Computed values

a-In–Ga–Zn–O with cation ratio In:Ga:Zn = 2:1:2, O atom (bonded to 1 In, 1 Ga and 2 Zn; to 1 In, 1 Ga and 3 Zn without the defect; 3.38 Å from the defect) at an O vacancy (charge 0; the missing O was bonded to 1 In and 2 Ga; nearest metals Ga at 1.6 Å, Ga at 1.6 Å, In at 2.7 Å, Ga at 3.2 Å and Zn at 3.3 Å) by LAK on r2SCAN geometries (remark: such values missed their lab check; a learned potential made the glass) -> ¹⁷O C_Q 2.48 MHz
amorphous InGaZnO4 of low density (5.24 g/cm³), O atom (bonded to 2 In, 1 Ga and 1 Zn; 2.93 Å from the defect) at interstitial H (charge -1; as H on metal; nearest metals Ga at 1.6 Å, Zn at 1.8 Å, Ga at 3.0 Å, Zn at 3.2 Å and Ga at 3.3 Å) by LAK on r2SCAN geometries (remark: such values missed their lab check; a learned potential made the glass; usually not the lowest form at this charge) -> ¹⁷O C_Q -3.00 MHz
amorphous In-Ga-Zn oxide (In:Ga:Zn = 3:1:2), O atom (bonded to 1 In and 3 Zn at 1.93 to 2.13 Å), defect-free, quenched sample 7 by LAK on r2SCAN geometries (remark: such values missed their lab check; a learned potential made the glass) -> ¹⁷O C_Q 1.89 MHz
a-Ga-Zn-O (cation ratio Ga:Zn = 1:1), O atom (bonded to 2 Ga and 1 Zn; 3.83 Å from the defect) at interstitial H (charge +1; as a hydroxyl; nearest metals Ga at 2.3 Å, Zn at 2.3 Å, Ga at 2.4 Å, Ga at 2.6 Å and Zn at 2.8 Å) by r2SCAN meta-GGA (remark: such values missed their lab check; a learned potential made the glass) -> ¹⁷O C_Q 4.48 MHz, EFG tensor asymmetry 0.58
a-In–Ga–Zn–O with cation ratio In:Ga:Zn = 1:2:1, O atom (neighbours Ga at 1.83 Å (which has 4 O), Ga at 2.02 Å (5 O), In at 2.29 Å (5 O), In at 2.49 Å (5 O); 2.78 Å from the defect) at an O vacancy holding two H (charge 0; as two H on metals; the missing O was bonded to 3 In; nearest metals In at 2.1 Å, In at 2.1 Å, In at 2.1 Å, Ga at 3.2 Å and Zn at 3.7 Å) by HSE06 on r2SCAN geometries (remark: such values missed their lab check; a learned potential made the glass) -> ¹⁷O C_Q -3.07 MHz, EFG tensor asymmetry 0.14
a-In–Ga–Zn–O with cation ratio In:Ga:Zn = 2:2:1, O atom (bonded to 1 Ga and 3 Zn; 2.32 Å from the defect) at interstitial H (charge -1; as a hydroxyl; nearest metals Zn at 2.2 Å, In at 2.5 Å, In at 2.6 Å, Ga at 2.7 Å and Zn at 2.7 Å) by r2SCAN meta-GGA (remark: such values missed their lab check; a learned potential made the glass; metals trap two of the electrons, and in HSE06 such forms are almost never as stable as charge +1; includes a lasting rearrangement of the glass) -> ¹⁷O C_Q -2.02 MHz, EFG tensor asymmetry 0.85
a-In–Ga–Zn–O with cation ratio In:Ga:Zn = 3:2:1, O atom (bonded to 1 In, 2 Ga and 1 Zn; to 2 Ga and 1 Zn without the defect; 3.49 Å from the defect) at an O vacancy (charge +2; the missing O was bonded to 2 In, 1 Ga and 1 Zn; nearest metals Zn at 2.5 Å, In at 2.8 Å, Ga at 2.8 Å, In at 3.3 Å and In at 3.5 Å) by LAK on r2SCAN geometries (remark: such values missed their lab check; a learned potential made the glass; includes a lasting rearrangement of the glass) -> ¹⁷O C_Q 1.27 MHz
a-In–Ga–Zn–O with cation ratio In:Ga:Zn = 4:2:3, O atom (bonded to 2 In and 1 Ga at 1.91 to 2.19 Å), pristine, quenched model 6 by r2SCAN with semicore states (remark: such values missed their lab check; a learned potential made the glass) -> ¹⁷O C_Q 4.81 MHz
amorphous In-Zn oxide (In:Zn = 1:1), O atom (bonded to 2 In and 1 Zn; to 3 In and 1 Zn without the defect; 2.55 Å from the defect) at an O vacancy (charge +2; the missing O was bonded to 3 In and 2 Zn; nearest metals In at 2.0 Å, In at 2.4 Å, Zn at 2.5 Å, Zn at 2.7 Å and In at 2.7 Å) by HSE06 on r2SCAN geometries (remark: such values missed their lab check; a learned potential made the glass) -> ¹⁷O C_Q 5.31 MHz
amorphous Ga₂O₃, O atom (bonded to 3 Ga at 1.85 to 1.90 Å) (the lower in coupling of 2 such), pristine, quenched model 3 by r2SCAN with semicore states (remark: such values missed their lab check; a learned potential made the glass) -> ¹⁷O C_Q 4.52 MHz
a-In-Ga-O (cation ratio In:Ga = 1:2), O atom (bonded to 2 In and 1 Ga; 2.73 Å from the defect) at interstitial H (charge -1; as H on metal; nearest metals Ga at 1.5 Å, Ga at 2.1 Å, In at 2.8 Å, Ga at 2.8 Å and In at 2.9 Å) by HSE06 on r2SCAN geometries (remark: such values missed their lab check; a learned potential made the glass; usually not the lowest form at this charge) -> ¹⁷O C_Q 4.61 MHz
a-In–Ga–Zn–O with cation ratio In:Ga:Zn = 5:1:6, O atom (neighbours Zn at 2.12 Å (which has 4 O), In at 2.13 Å (5 O), In at 2.16 Å (5 O), Zn at 2.17 Å (5 O); 2.27 Å from the defect) at an O vacancy (charge +2; the missing O was bonded to 1 In and 3 Zn; nearest metals Zn at 2.0 Å, In at 2.3 Å, Zn at 2.4 Å, Zn at 2.5 Å and In at 3.6 Å) by r2SCAN meta-GGA (remark: such values missed their lab check; a learned potential made the glass) -> ¹⁷O C_Q -2.66 MHz, EFG tensor asymmetry 0.48
a-In–Ga–Zn–O with cation ratio In:Ga:Zn = 2:1:3, O atom (bonded to 2 In and 2 Zn; 2.44 Å from the defect) at an O vacancy holding one H (charge +1; as H on metal; the missing O was bonded to 2 In and 2 Zn; nearest metals In at 1.9 Å, Zn at 1.9 Å, In at 2.4 Å, Zn at 2.4 Å and Zn at 3.7 Å) by r2SCAN meta-GGA (remark: such values missed their lab check; a learned potential made the glass) -> ¹⁷O C_Q 2.44 MHz, EFG tensor asymmetry 0.46
a-In–Ga–Zn–O with cation ratio In:Ga:Zn = 3:1:1, O atom (bonded to 2 In, 1 Ga and 1 Zn; 3.07 Å from the defect) at an O vacancy (charge +2; the missing O was bonded to 3 In; nearest metals In at 2.2 Å, In at 2.2 Å, In at 2.7 Å, In at 3.4 Å and In at 3.6 Å) by LAK on r2SCAN geometries (remark: such values missed their lab check; a learned potential made the glass; includes a lasting rearrangement of the glass) -> ¹⁷O C_Q -3.00 MHz
amorphous In-Ga oxide (In:Ga = 3:1), O atom (bonded to 3 In; 2.95 Å from the defect) at an O vacancy (charge +2; the missing O was bonded to 3 In; nearest metals In at 2.3 Å, In at 2.4 Å, In at 2.5 Å, In at 2.8 Å and Ga at 3.7 Å) by LAK on r2SCAN geometries (remark: such values missed their lab check; a learned potential made the glass) -> ¹⁷O C_Q 3.17 MHz
a-In–Ga–Zn–O with cation ratio In:Ga:Zn = 2:1:1, O atom (bonded to 4 In; to 3 In without the defect; 2.98 Å from the defect) at an O vacancy holding two H (charge +2; as one H on metal and a hydroxyl; the missing O was bonded to 3 In; nearest metals In at 1.9 Å, In at 2.1 Å, In at 2.3 Å, In at 3.1 Å and Ga at 3.3 Å) by r2SCAN meta-GGA (remark: such values missed their lab check; a learned potential made the glass) -> ¹⁷O C_Q 3.49 MHz, EFG tensor asymmetry 0.48
amorphous In-Zn oxide (In:Zn = 1:5), O atom (bonded to 1 In and 3 Zn; 2.89 Å from the defect) at interstitial H (charge -1; as a hydroxyl; nearest metals Zn at 2.3 Å, Zn at 2.3 Å, Zn at 2.6 Å, Zn at 2.7 Å and Zn at 2.9 Å) by HSE06 on r2SCAN geometries (remark: such values missed their lab check; a learned potential made the glass; it may ionize in a larger cell; metals trap two of the electrons, and in HSE06 such forms are almost never as stable as charge +1; the sign means little, as η is near 1) -> ¹⁷O C_Q -1.29 MHz
a-In-Zn-O (cation ratio In:Zn = 2:1), O atom (bonded to 2 In and 1 Zn; to 3 In and 1 Zn without the defect; 1.82 Å from the defect) at an O vacancy holding one H (charge +1; as H on metal; the missing O was bonded to 3 In and 1 Zn; nearest metals Zn at 2.2 Å, In at 2.2 Å, In at 2.3 Å, In at 2.3 Å and Zn at 3.4 Å) by HSE06 on r2SCAN geometries (remark: such values missed their lab check; a learned potential made the glass) -> ¹⁷O C_Q 4.74 MHz
a-In–Ga–Zn–O with cation ratio In:Ga:Zn = 1:3:2, O atom (bonded to 1 In, 1 Ga and 2 Zn at 1.84 to 2.19 Å), pristine, quenched model 2 by r2SCAN meta-GGA (remark: such values missed their lab check; a learned potential made the glass) -> ¹⁷O C_Q -2.80 MHz, EFG tensor asymmetry 0.89
a-In-Zn-O (cation ratio In:Zn = 1:3), O atom (bonded to 4 Zn; 2.92 Å from the defect) at interstitial H (charge -1; as H on metal; nearest metals Zn at 1.7 Å, Zn at 1.7 Å, Zn at 2.5 Å, Zn at 2.7 Å and Zn at 2.8 Å) by HSE06 on r2SCAN geometries (remark: such values missed their lab check; a learned potential made the glass; usually not the lowest form at this charge) -> ¹⁷O C_Q 3.26 MHz
a-In–Ga–Zn–O with cation ratio In:Ga:Zn = 1:1:2, O atom (bonded to 1 In, 2 Ga and 1 Zn at 1.94 to 2.22 Å), pristine, quenched model 1 by r2SCAN with semicore states (remark: such values missed their lab check; a learned potential made the glass) -> ¹⁷O C_Q -1.43 MHz
amorphous In₂O₃, O atom (neighbours In at 2.07 Å (which has 5 O), In at 2.08 Å (6 O), In at 2.10 Å (5 O); 2.94 Å from the defect) at an O vacancy (charge +2; the missing O was bonded to 3 In; nearest metals In at 2.4 Å, In at 2.6 Å, In at 2.8 Å, In at 3.8 Å and In at 3.9 Å) by LAK on r2SCAN geometries (remark: such values missed their lab check; a learned potential made the glass) -> ¹⁷O C_Q 5.62 MHz, EFG tensor asymmetry 0.50
amorphous In-Ga-Zn oxide (In:Ga:Zn = 2:3:1), O atom (bonded to 2 Ga and 1 Zn; 1.96 Å from the defect) at interstitial H (charge +1; as a hydroxyl; nearest metals Ga at 2.4 Å, Ga at 2.7 Å, In at 2.7 Å, Zn at 2.8 Å and Ga at 2.9 Å) by LAK on r2SCAN geometries (remark: such values missed their lab check; a learned potential made the glass) -> ¹⁷O C_Q 4.13 MHz
amorphous In-Ga-Zn oxide (In:Ga:Zn = 1:4:1), O atom (bonded to 2 In and 2 Ga at 1.89 to 2.21 Å), defect-free, quenched sample 2 by r2SCAN meta-GGA (remark: such values missed their lab check; a learned potential made the glass) -> ¹⁷O C_Q 2.04 MHz, EFG tensor asymmetry 0.43